Computed values

We ran MACE-MPA-0 (machine-learned potential) on Ru2O5 (space group No. 12) and found that its bulk modulus is 89 GPa.
We ran SevenNet-l3i5 (machine-learned potential) on NiCo3B4 (space group No. 8) and found that its bulk modulus is 303 GPa.
When Zn3Pt4Mn (space group No. 47) is calculated with PET-OMat-S (machine-learned potential), the bulk modulus is 169 GPa.
When Al3BNP3 (space group No. 8) is calculated with GGA-PBEsol, the bulk modulus is 106 GPa.
We ran GGA-PBEsol on Zn3HgSTe3 (space group No. 156) and found that its bulk modulus is 50 GPa.
We ran GGA-PBEsol on Ru2Ni3AlSi4 (space group Cmmm) and found that its bulk modulus is 224 GPa.
When SrRuFeGe2 (space group I-4m2) is calculated with PET-OMat-S (machine-learned potential), the bulk modulus is 66 GPa.
We ran PET-OMAD-S (machine-learned potential) on GaB4As3PSb (space group P1) and found that its bulk modulus is 116 GPa.
We ran PET-OMat-S (machine-learned potential) on Ga6CrLa2 (space group No. 225) (remark: not the ground state) and found that its bulk modulus is 67 GPa.
We ran SevenNet-l3i5 (machine-learned potential) on CaMgO4 (space group P21/c) and found that its bulk modulus is 91 GPa.
We ran SevenNet-0 (machine-learned potential) on K3H2Cl (space group No. 164) and found that its bulk modulus is 16 GPa.
We ran PET-OMAD-S (machine-learned potential) on Sc2Hf3N4 (space group P-3m1) and found that its bulk modulus is 195 GPa.
We ran r²SCAN on Ni3Pd4Co7 (space group No. 156) and found that its bulk modulus is 202 GPa.
We ran GGA-PBEsol on La6ZnBi2 (space group P-62m) and found that its bulk modulus is 49 GPa.
When AcNaPo2 (space group No. 166) is calculated with PET-MAD-S 1.6 (machine-learned potential), the bulk modulus is 22 GPa.
We ran PET-OMat-S (machine-learned potential) on Al4AgCuNi6 (space group No. 139) and found that its bulk modulus is 152 GPa.
When Ni8Ti3Zr (space group No. 71) is calculated with EAM (force field) (remark: doubtful: it relaxed to a cell whose proportions differ from the given one's by over 8%), the bulk modulus is 133 GPa.
When Ni5Pt2 (space group No. 12) is calculated with GGA-PBEsol, the bulk modulus is 242 GPa.
We ran GGA-PBEsol on Mg6Se2STe3 (space group No. 157) and found that its bulk modulus is 42 GPa.
When AlGaSSe2 (space group Cc) is calculated with r²SCAN, the bulk modulus is 33 GPa.
We ran MACE-MPA-0 (machine-learned potential) on CrHfAs (space group No. 189) (remark: doubtful: it relaxed to a cell whose proportions differ from the given one's by over 8%) and found that its bulk modulus is 160 GPa.
We ran GGA-PBEsol on Pd5AuIn6 (space group P2/m) and found that its bulk modulus is 126 GPa.
When HgAg3Au3Mg2 (space group No. 8) is calculated with MACE-MPA-0 (machine-learned potential), the bulk modulus is 81 GPa.
When Ga2PtZr (space group No. 62) is calculated with MACE-MPA-0 (machine-learned potential), the bulk modulus is 135 GPa.
When Ba6TiO8 (space group Fm-3m) is calculated with SevenNet-l3i5+D3(BJ) (machine-learned potential), the bulk modulus is 76 GPa.
When TiPt2Ga (space group P63/mmc) is calculated with GGA-PBEsol, the bulk modulus is 203 GPa.
When Ru3Co7Cu4 (space group P3m1) is calculated with PET-OMat-S (machine-learned potential), the bulk modulus is 185 GPa.
We ran r²SCAN on Bi2S2Se (space group Immm) and found that its bulk modulus is 42 GPa.
We ran PET-OMat-S (machine-learned potential) on CrCsSe2 (space group No. 160) and found that its bulk modulus is 41 GPa.
When Sc4SbTeS3 (space group Cm) is calculated with PET-OMat-S (machine-learned potential), the bulk modulus is 60 GPa.
When Ta8Ag3Au (space group P1) is calculated with EAM (force field) (remark: doubtful: it relaxed to a cell whose proportions differ from the given one's by over 8%), the bulk modulus is 155 GPa.
We ran GGA-PBEsol on Sc2SiS (space group R-3m) and found that its bulk modulus is 90 GPa.